Computed values

Calculations on CuAu-ordered GaAlAs2 (P-4m2) with r2SCAN yield a calculated Kane energy parameter of the lowest vertical band-to-band transition of 8.58 eV.
With HSE06, we obtain for BaNi2(AsO4)2 (R-3, No. 148) a phonon mean free path at 50% cumulative lattice thermal conductivity at 300 K (BTE, HSE06) of 7.4 nm, a HSE06-BTE ratio of four-phonon to total scattering for heat-conducting modes at T = 300 K of 15.5 % and a κ_L enhancement of the isotopically pure crystal over natural abundance at 300 K in HSE06 of 0.45 %.
With a calculation of effective masses (r²SCAN on HSE06's structure, without spin-orbit coupling), we obtain for sp-beryllium phosphorus nitride an energy separation to the next band at the valence band maximum of 0.97 eV.
With r²SCAN+rVV10, we obtain for Y3MgAl2 (P-3m1, No. 164) a formation enthalpy of -0.37 eV atom⁻¹.
With r²SCAN+rVV10, we obtain for In2BiSb (I-42d, No. 122) a bulk modulus K of 42 GPa.
With DD-r²SCANH with spin-orbit coupling, we obtain for cubic perovskite lanthanum aluminate a DD-r²SCANH direct–fundamental gap difference E_g,dir − E_g of 0.12 eV.
With r2SCAN, we obtain for LaCoPO (P4/nmm) a bulk modulus K of 108 GPa.
Calculations on TiRu3C (Pm-3m, No. 221) with r2SCAN yield a magnetic moment of 0.00 μ_B/atom.
Calculations on Ba2Ti2O5 (P4/mmm) with r2SCAN yield a maximum atomic magnetic moment μ_max of 0.32 Bohr magnetons, a magnetisation μ_0M of 0.00 T, a Fermi-level spin polarization magnitude of 0.00 % and an energy by which FM order is favored over the best competing order of -14 meV per magnetic atom.
Calculations on CuTaO3 (R-3c, No. 167) with HSE06 yield a static dielectric constant κ of 270.3.
With Kwant, on bands from HSE06 with spin-orbit coupling, we obtain for LiSi2P3 (Cc, No. 9) a tunnel diode peak current density J_P of -1.82 log₁₀ of A/cm², a zero-bias tunneling resistance of -0.3 log₁₀ of Ω cm² and a tunnel current density J_tun at a reverse voltage of 0.3 V of 2.2 log₁₀ of A/cm².
With r²SCAN+rVV10, from the Fermi surface, we obtain for NaSn4Se8 (R-3m, No. 166) an average unscreened plasma frequency of 2.37 eV.